{"compound": "amorphous InGaZnO4 of low density (5.53 g/cm³)", "system": "Zn atom (bonded to 4 O; 3.60 Å from the defect) at an O vacancy holding two H (charge +2; as one H on metal and a hydroxyl; the missing O was bonded to 2 In and 2 Zn; nearest metals In at 1.9 Å, In at 2.1 Å, Zn at 2.4 Å, Zn at 3.1 Å and Ga at 3.6 Å)", "method": "HSE06 on r2SCAN geometries", "remark": "such values missed their lab check; a learned potential made the glass", "⁶⁷Zn quadrupole coupling constant (C_Q) [MHz]": 35.6}